DFT results

- As vacancy with 2 added F near the interface of Al2O3 on As-terminated In0.5Ga0.5As(001), in the In0.5Ga0.5As, 1.1 Å away from interface 1 with Al2O3, top (001) face, arsenic termination: HSE06 (remark: one site in one model) total spin moment in charge state -1 0.00 μ_B
- interstitial hydrogen near the interface between HfO2 and Ge(001), depth 5.3 Å into Ge measured from interface 2, the lower Ge(001) face facing HfO2, 2 Ge bonding partners at charge +1, 1 Ge at charge -1: HSE06 (remark: one site in one model; its depth differs with its charge) total spin moment in charge state +1 0.00 μ_B, length of the shortest bond formed by the H atom, with Ge, charge state +1 1.658 Å, IAO atomic charge of H for the defect in charge state +1 -0.10 e
- iron adatom on a free-standing trigonal-prismatic (2H) MoTe2 monolayer: HSE06 (remark: the same atoms are lower as another defect; the spin is unsure; such sites, shapes and spins missed their lab check) total magnetic moment (spin only) in charge state 0 4 μ_B
- interstitial O near the interfaces of ZrO2 on an interfacial SiO2 layer on Si(001), 4.7 Å into the amorphous ZrO2 from interface 3, the second interface of SiO2 with ZrO2, bonded to 1 Si + 2 Zr at charge -2: HSE06 (remark: one site in one model; the defect moves or rebonds away from this site) total spin moment in charge state -2 0.00 μ_B, length of the shortest bond formed by the O atom, with Si, charge state -2 1.615 Å, IAO atomic charge of O for the defect in charge state -2 -0.87 e
- an O vacancy with 2 N in place of 2 O beside it near the interface of amorphous Al2O3 on amorphous SiO2, 1.2 Å into the amorphous Al2O3 from interface 1: HSE06 (remark: one site in one model) total spin moment in charge state -1 1 μ_B, largest Hirshfeld-projected spin on any one atom, an Al atom, charge state -1 0.40 μ_B
- Ga dangling-bond site backed by three N and substituted with Ge, near the interface of SiO2 on the polar orientations of GaN, distance from interface 1 0.6 Å, within GaN, (0001) Ga-face in contact with SiO2: HSE06 (remark: one site in one model) total spin moment in charge state 0 0.00 μ_B, length of the shortest bond formed by the Ge atom, with N, charge state 0 2.026 Å, IAO atomic charge of Ge for the defect in charge state 0 0.65 e
- oxygen-vacancy–hydrogen complex near the interface of m-HfO2(001) grown on a-SiO2, a-SiO2 side of interface 1, d = 6.2 Å: HSE06 (remark: one site in one model) total spin moment in charge state -1 0.00 μ_B, length of the shortest bond formed by the H atom, with Si, charge state -1 1.456 Å, IAO atomic charge of H for the defect in charge state -1 -0.18 e
- oxygen vacancy with an added nitrogen atom near the interface of SiO2 deposited on the polar faces of Al0.25Ga0.75N, Al0.25Ga0.75N(0001) metal face/a-SiO2 interface 1, 1.0 Å into the SiO2: HSE06 (remark: one site in one model) total spin moment in charge state +1 0.00 μ_B, length of the shortest bond formed by the N atom, with O, charge state +1 1.468 Å, IAO atomic charge of N for the defect in charge state +1 -0.58 e
- interstitial O near SiO2 on Si-strained Si0.5Ge0.5(001), depth 3.7 Å in amorphous SiO2 measured from interface 2, bonds to 1 O and 1 Si in the 0 charge state and to 2 Si in the -2 state: HSE06 (remark: one site in one model; its depth differs with its charge) total spin moment in charge state -1 1 μ_B, length of the shortest bond formed by the O atom, with Si, charge state -1 1.677 Å, IAO atomic charge of O for the defect in charge state -1 -0.56 e, largest Hirshfeld-projected spin on any one atom, an O atom, charge state -1 0.82 μ_B
- interstitial O near the interface of SiO2 on Si(001), 7.0 Å into the Si from interface 1, bonded to 2 Si at charge 0: HSE06 (remark: one site in one model) total spin moment in charge state 0 0.00 μ_B, length of the shortest bond formed by the O atom, with Si, charge state 0 1.616 Å, IAO atomic charge of O for the defect in charge state 0 -0.92 e
- interfacial As dangling bond backed by three Ga, with F added, in HfO2/GaAs(110), interface 1 (upper (110) face of GaAs under HfO2), 0.9 Å into GaAs: HSE06 (remark: one site in one model; the passivant doesn't stay bonded at the defect; the defect moves or rebonds away from this site) total spin moment in charge state -1 1 μ_B, length of the shortest bond formed by the F atom, with Hf, charge state -1 2.027 Å, IAO atomic charge of F for the defect in charge state -1 -0.47 e, largest Hirshfeld-projected spin on any one atom, an As atom, charge state -1 0.57 μ_B
- Ti substituting for Si near the interface between Si4O5N2 and Si(001), site in the amorphous Si4O5N2 film, 1.5 Å off interface 2, bonds to 1 nitrogen and 3 oxygen: HSE06 (remark: one site in one model) total spin moment in charge state -1 1 μ_B, length of the shortest bond formed by the Ti atom, with O, charge state -1 1.859 Å, IAO atomic charge of Ti for the defect in charge state -1 1.33 e, largest Hirshfeld-projected spin on any one atom, an Ti atom, charge state -1 0.85 μ_B